Within r²SCAN+rVV10, Rh_As in As₂Se₃ in C2/m, #12 (4i Wyckoff site, 6 Se neighbours, mean distance 2.68 Å) (remark: this charge state isn't settled) is found to have a distance from the Rh atom to its nearest neighbour, Se (charge -2) of 2.48 Å and a displacement of the Rh atom from the lattice site (charge -2) of 0.22 Å.